We ran ωB97M-V//ωB97X-D3(BJ) on the reactant complex of the gas-phase abstraction Ru(MeCp)2 + H → Ru(cyclo[C(CH2)CHCHCHCH])(MeCp) + H2 (multiplicity: doublet) (remark: not checked against measurements) and found that its enthalpy change from the free reactants at 298 K is 2.2 kJ/mol.
We ran ωB97M-V//ωB97X-D3(BJ) on an intermediate complex in the ligand exchange SnCl$_{2}$ + AlI$_{3}$ → SnClI + AlClI$_{2}$ in the gas phase (2S+1 = 1, both reactant-side and product-side bonds present) (remark: not checked against measurements) and found that its enthalpy change from the free reactants at 298 K is -121.4 kJ/mol.
We ran PBE0-D3(BJ)//ωB97X-D3(BJ) on the pre-reaction complex of the gas-phase protolysis GeCl$_{2}$(OH)$_{2}$ + H$_{2}$O → GeCl(OH)$_{3}$ + HCl (singlet state) (remark: not checked against measurements) and found that its enthalpy change from the free reactants at 298 K is -32.9 kJ/mol.
When the reactant complex of the gas-phase ligand exchange Sc(acac)3 + BH3 → ScH(acac)2 + BH2OC(CH3)(CHC(CH3)(O)) (singlet; acac: acetylacetonate) is calculated with r²SCAN-D4//ωB97X-D3(BJ) (remark: not checked against measurements), the enthalpy change from the free reactants at 298 K is -71.3 kJ/mol.
When the reactant adduct in the vapor-phase ligand-exchange step CuI + SiH(CH$_{3}$)$_{3}$ → CuH + SiI(CH$_{3}$)$_{3}$ (singlet state) is calculated with r²SCAN-D4//ωB97X-D3(BJ) (remark: not checked against measurements), the enthalpy change from the free reactants at 298 K is -127.1 kJ/mol.
When the reactant complex of the gas-phase protolysis Ru(Me-amd)2(CO)2 + HCOOH → Ru(Me-amd)(HCOO)(CO)2 + HMe-amd (singlet; HMe-amd: N,N'-dimethylacetamidine, Me-amd: N,N'-dimethylacetamidinate) is calculated with r²SCAN-D4//ωB97X-D3(BJ) (remark: not checked against measurements), the enthalpy change from the free reactants at 298 K is -49.8 kJ/mol.
We ran PW6B95-D3(BJ)//ωB97X-D3(BJ) on the product complex of the gas-phase ligand exchange Rh(acac)(cod) + SiCl4 → Rh(cod)Cl + SiCl3OC(CH3)(CHC(CH3)(O)) (singlet; acac: acetylacetonate, cod: 1,5-cyclooctadiene) (remark: not checked against measurements) and found that its enthalpy change from the free reactants at 298 K is -51.1 kJ/mol.
We ran r²SCAN-D4//ωB97X-D3(BJ) on the reactant complex (RC) for the abstraction Ta(CH$_{3}$)$_{3}$Cl$_{2}$(g) + CF$_{3}$(g) → Ta(CH$_{2}$)(CH$_{3}$)$_{2}$Cl$_{2}$(g) + CHF$_{3}$(g) (multiplicity: doublet) (remark: not checked against measurements) and found that its enthalpy change from the free reactants at 298 K is -7.1 kJ/mol.